* TaMoS3Se in Pmc21, #26: r2SCAN+D3(BJ) D(E) averaged from about 0.4 eV below to about 0.4 eV above EF 0.420 states/eV per atom
* Ti6CoGa2 in P-62m, #189, Mn-for-Ti substitution (MnTi) (14-fold site), 5.56% Mn: GGA-PBEsol D(E) averaged from about 0.4 eV below to about 0.4 eV above EF 1.142 states/eV per atom, spin polarization near EF 1.22 %, total magnetization of the cell 0.803 Bohr magnetons, largest atomic spin magnetic moment 2.223 Bohr magnetons
* La3BiO in R-3m, #166, W-for-Bi substitution (WBi), 1 in 7: HSE12 D(E) averaged from about 0.4 eV below to about 0.4 eV above EF 0.652 states/eV per atom
* C15 NbCr2 in Fd-3m, Sn substituting for Nb, 1 in 8: GGA-PBEsol D(E) averaged from about 0.4 eV below to about 0.4 eV above EF 0.969 states/eV per atom
* InSnSb in P3m1, #156: HSE06 hybrid DFT D(E) averaged from about 0.4 eV below to about 0.4 eV above EF 0.343 states/eV per atom
* cubic Laves phase TiCr2, As-for-Cr substitution (AsCr), 1 in 16: DFT-LDA (remark: doubtful: the average over energy may be far from the value at the Fermi level itself, and can even change the other way) D(E) averaged from about 0.4 eV below to about 0.4 eV above EF 0.811 states/eV per atom
* La4Pt3Zn in Pmm2, #25: SOGGA D(E) averaged from about 0.4 eV below to about 0.4 eV above EF 0.815 states/eV per atom
* padmaite (PdBiSe), Pt-for-Pd substitution (PtPd), 1 in 8: optB88-vdW D(E) averaged from about 0.4 eV below to about 0.4 eV above EF 0.420 states/eV per atom
* Ru2Rh3CoAl6 in I4/mmm, neutral Rh vacancy (8-fold site), 24-atom cell: GGA-PBEsol D(E) averaged from about 0.4 eV below to about 0.4 eV above EF 0.346 states/eV per atom
* Nb3Te4 in P63/m, #176, Cl-for-Te substitution (ClTe) (6-fold site), 1 in 16: AM05 D(E) averaged from about 0.4 eV below to about 0.4 eV above EF 0.433 states/eV per atom
* HfPtSe3Te in C2/m, #12: r2SCAN+rVV10 D(E) averaged from about 0.4 eV below to about 0.4 eV above EF 0.204 states/eV per atom
* Hf2VMo3Si3 in Amm2, #38: GGA-PBEsol D(E) averaged from about 0.4 eV below to about 0.4 eV above EF 0.797 states/eV per atom, mixing enthalpy with respect to P-62m HfMoSi and P-62m VMoSi 24.64 meV atom⁻¹
* Ca2In8Sn in Cmmm, #65, Ga-for-In substitution (GaIn) (site 3 of 3), 1 in 24: HSE12s D(E) averaged from about 0.4 eV below to about 0.4 eV above EF 0.431 states/eV per atom
* tetragonal SrCuO2, Te-for-Cu substitution (TeCu), 1 in 8: r2SCAN-L (remark: doubtful: the average over energy may be far from the value at the Fermi level itself, and can even change the other way) D(E) averaged from about 0.4 eV below to about 0.4 eV above EF 0.155 states/eV per atom
* rutile-type IrO2, Pt-for-Ir substitution (PtIr), 1 in 8: DFT-LDA D(E) averaged from about 0.4 eV below to about 0.4 eV above EF 0.471 states/eV per atom
* Sc4Ir2PdZn in R-3m, neutral Zn vacancy, 32-atom cell: HSE06 hybrid DFT D(E) averaged from about 0.4 eV below to about 0.4 eV above EF 0.413 states/eV per atom